Simulation summary

| formula | space group | case | theory | result |
|---|---|---|---|---|
| orthorhombic K3OsH7 | Fmm2, #42 | - | r²SCAN | distance to the next valence band 0.00 eV |
| cubic Ni8PdS8 | Fm-3m, #225 | - | r²SCAN | states at the Fermi level per eV per atom of its element (Ni 3d) 1.11; states at the Fermi level per eV per atom of its element (Pd 4d) 0.61; states at the Fermi level per eV per atom of its element (S 3p) 0.63 |
| Eu2Cu5Al5 | Pmmm | - | r²SCAN | mean Bader basin volume (Eu) 18.9 Å³; mean Bader basin volume (Cu) 18.7 Å³; mean Bader basin volume (Al) 14.0 Å³ |
| orthorhombic La2Pd3Si | Pmm2, #25 | - | r²SCAN | formation energy -0.89 eV per atom |
| monoclinic C6H9N2O5P | Cc, #9 | - | HSE | theoretical band gap 4.55 eV |
| full-Heusler Co2MnGe | - | - | r²SCAN | log moment slope with log volume 0.33; hydrostatic bulk modulus 211 GPa |
| trigonal LiLaBe2H8 | P-3, #147 | - | r²SCAN | field gradient Vzz (Li) -0.05 ×10²¹ V/m²; field gradient's asymmetry (Li) 0.00; quadrupole coupling size (Li) 0.048 MHz; highest NQR line (Li) 0.024 MHz; field gradient Vzz (La) -10.1 ×10²¹ V/m²; field gradient's asymmetry (La) 0.00 |
| monoclinic Na2SnCl6 | P2_1/c, #14 | tin-119 Mössbauer spectra | r2SCAN+rVV10 | isomer shift against CaSnO3 or SnO2 (Sn) 0.67 mm/s; quadrupole splitting (Sn) -0.09 mm/s; field gradient Vzz (Sn) 0.99 ×10²¹ V/m²; field gradient's asymmetry (Sn) 0.92 |
| tetragonal WCo4Ni15 | P4/mmm, #123 | - | r²SCAN | nearest neighbours (Co–Ni) 2.45 Å; nearest neighbours (Ni–Ni) 2.46 Å; nearest neighbours (W–Ni) 2.49 Å |
| tetragonal La2NbIr3Ge4 | P-4m2, #115 | - | r²SCAN | field gradient Vzz (La) 3.53 ×10²¹ V/m²; field gradient's asymmetry (La) 0.21; quadrupole coupling size (La) 17.6 MHz; highest NQR line (La) 3.75 MHz; field gradient Vzz (Nb) 3.40 ×10²¹ V/m²; field gradient's asymmetry (Nb) 0.00 |
| Sr2PbO4-type Cd2SnO4 | - | - | r2SCAN shifted to the HSE06 gap | refractive index at 589 nm (along a) 2.15; refractive index at 589 nm (along b) 2.16; refractive index at 589 nm (along c) 2.17 |
| monoclinic MgPuI4 | P2/m, #10 | - | r2SCAN+rVV10 | nearest neighbours (Mg–I) 2.93 Å; nearest neighbours (Pu–I) 3.19 Å |
| orthorhombic NaEuPO4 | Cmcm, #63 | - | r²SCAN | mean electron effective mass 0.47 electron masses |
| orthorhombic ScAgInSn | Pmmm, #47 | - | r²SCAN | mean Bader charge (Sc) 1.43 e; mean Bader charge (Ag) -0.55 e; mean Bader charge (In) -0.20 e; mean Bader charge (Sn) -0.68 e |
| CsCl-type GdAl | Pm-3m, #221 | - | r²SCAN | log moment slope with log volume 0.08; hydrostatic bulk modulus 62.7 GPa |
| tetragonal ScIr2Ga7 | I4/mmm, #139 | - | r²SCAN | mean Bader basin volume (Sc) 11.3 Å³; mean Bader basin volume (Ir) 23.1 Å³; mean Bader basin volume (Ga) 16.1 Å³ |